{"formula": "loss of one H atom from adsorbed CH₂C to the surface, forming CHC* and H*, on Al-terminated Ni₂Al₃(101̄1)", "xc": "harmonic transition-state theory on optB88-vdW//rev-vdW-DF2", "remark": "the same calculation in rev-vdW-DF2 missed its lab check on barriers", "log10 of the forward rate constant in s⁻¹ (200 °C)": -2.0, "log10 of the forward rate constant in s⁻¹ (300 °C)": 0.7, "log10 of the forward rate constant in s⁻¹ (400 °C)": 2.6, "log10 of the backward rate constant in s⁻¹ (300 °C, per site at unit coverages)": 4.0}
{"formula": "the reaction (CH3)3CNH2* → CH3C(CH2)(CH3)NH2* + H* on Ir(111) precovered with 7.8 NH per nm²", "case": "1.03 nm² cell", "xc": "harmonic transition-state theory on rev-vdW-DF2", "remark": "this method missed its lab check on clean surfaces' barriers; the layer has a lower arrangement that the search missed; the barrier may be too high, as the path starts above the reactants' lowest state; the layer rearranges into a higher form than its reference, and a lower one may exist; may be too fast, as any rise to the separated fragments isn't counted", "log10 of the forward rate constant in s⁻¹ (200 °C)": -3.9, "log10 of the forward rate constant in s⁻¹ (300 °C)": -1.1, "log10 of the forward rate constant in s⁻¹ (400 °C)": 0.9, "log10 of the reaction probability per collision from the gas (300 °C, if the layer doesn't block it)": -12.6}
{"formula": "reaction Rh(acac)(cod)* + O* → Rh(cod)* + CH3C(O)2CHC(CH3)O* on Rh(211) precovered with 7.9 O per nm²", "case": "1.78 nm² cell, acac: acetylacetonate, cod: 1,5-cyclooctadiene", "xc": "harmonic transition-state theory on optB88-vdW//rev-vdW-DF2", "remark": "the same calculation in rev-vdW-DF2 missed its lab check on clean surfaces' barriers; the surface itself rearranges; the layer rearranges into a higher form than its reference, and a lower one may exist; only an estimate, as no saddle converged; may be too fast, as any rise to the separated fragments isn't counted", "log10 of the forward rate constant in s⁻¹ (200 °C, per site at unit coverages)": -5.5, "log10 of the forward rate constant in s⁻¹ (300 °C, per site at unit coverages)": -2.3, "log10 of the forward rate constant in s⁻¹ (400 °C, per site at unit coverages)": 0.0}
{"formula": "dissociation of adsorbed SiCl₂CH₃ into adsorbed CH₃ and SiCl₂ on the (110) surface of tetragonal MoSi₂, Mo/Si-terminated", "xc": "harmonic transition-state theory on RPBE//rev-vdW-DF2", "log10 of the forward rate constant in s⁻¹ (200 °C)": -0.6, "log10 of the forward rate constant in s⁻¹ (300 °C)": 1.7, "log10 of the forward rate constant in s⁻¹ (400 °C)": 3.4, "log10 of the backward rate constant in s⁻¹ (300 °C, per site at unit coverages)": 7.0}
{"formula": "reaction CH₃CH₂I* → CH₃CHI* + H* on Ru(0001) precovered with 1.3 DMBD per nm²", "case": "1.59 nm² cell, dmbd: 2,3-dimethylbutadiene", "xc": "harmonic transition-state theory on r²SCAN+rVV10//rev-vdW-DF2", "remark": "the same calculation in rev-vdW-DF2 missed its lab check on clean surfaces' barriers; only an estimate, as no saddle converged; further bonds break past the saddle", "log10 of the forward rate constant in s⁻¹ (200 °C)": -0.9, "log10 of the forward rate constant in s⁻¹ (300 °C)": 1.6, "log10 of the forward rate constant in s⁻¹ (400 °C)": 3.3}
{"formula": "decomposition of *HCOOH to *HCO and *OH on (CH₃)₃CN-modified Mo(110) ((CH₃)₃CN coverage 1.7 nm⁻²)", "case": "A = 1.75 nm²", "xc": "harmonic transition-state theory on RPBE//rev-vdW-DF2", "log10 of the forward rate constant in s⁻¹ (200 °C)": 10.6, "log10 of the forward rate constant in s⁻¹ (300 °C)": 11.1, "log10 of the forward rate constant in s⁻¹ (400 °C)": 11.4, "log10 of the backward rate constant in s⁻¹ (300 °C, per site at unit coverages)": -2.6}
{"formula": "PF_ads → F_ads + P_ads on CoSi₂(110), Co/Si-terminated", "xc": "harmonic transition-state theory on optB88-vdW//rev-vdW-DF2", "remark": "the same calculation in rev-vdW-DF2 missed its lab check on barriers", "log10 of the forward rate constant in s⁻¹ (200 °C)": 9.2, "log10 of the forward rate constant in s⁻¹ (300 °C)": 9.8, "log10 of the forward rate constant in s⁻¹ (400 °C)": 10.1, "log10 of the backward rate constant in s⁻¹ (300 °C, per site at unit coverages)": -1.2}
{"formula": "reaction Hf(CH3)2Cp2* + H* → Hf(CH3)Cp2* + CH4* on Hf/N-terminated HfN(100)", "xc": "harmonic transition-state theory on optB88-vdW//rev-vdW-DF2", "remark": "the same calculation in rev-vdW-DF2 missed its lab check on barriers; an adsorbed state has a lower form, perhaps behind a barrier; further bonds break past the saddle", "log10 of the forward rate constant in s⁻¹ (200 °C, per site at unit coverages)": -6.4, "log10 of the forward rate constant in s⁻¹ (300 °C, per site at unit coverages)": -3.2, "log10 of the forward rate constant in s⁻¹ (400 °C, per site at unit coverages)": -0.9}
{"formula": "dissociation of Al(CH₃CH(CH₂)CH₃)3Cl* into Al(CH₃CH(CH₂)CH₃)3* and Cl* on Al/Ru-terminated RuAl(110)", "xc": "harmonic transition-state theory on r²SCAN+rVV10//rev-vdW-DF2", "remark": "the same calculation in rev-vdW-DF2 missed its lab check on barriers; the barrier may be too low, as DFT didn't follow the whole path; the slab's lower magnetic state isn't used", "log10 of the forward rate constant in s⁻¹ (200 °C)": 8.7, "log10 of the forward rate constant in s⁻¹ (300 °C)": 9.5, "log10 of the forward rate constant in s⁻¹ (400 °C)": 10.0, "log10 of the backward rate constant in s⁻¹ (300 °C, per site at unit coverages)": 0.1}
{"formula": "the reaction cyclo[CH(SiI)CHCHCHCH]* → (Cp)* + SiI* on Si-terminated Mo5Si3(110)", "xc": "harmonic transition-state theory on r²SCAN+rVV10//rev-vdW-DF2", "remark": "the same calculation in rev-vdW-DF2 missed its lab check on barriers; a bond is so stretched that an adsorbate may be little more than its pieces; the barrier may be far too high, as the path may not begin at the reactant's lowest pose", "log10 of the forward rate constant in s⁻¹ (200 °C)": 3.2, "log10 of the forward rate constant in s⁻¹ (300 °C)": 5.1, "log10 of the forward rate constant in s⁻¹ (400 °C)": 6.5}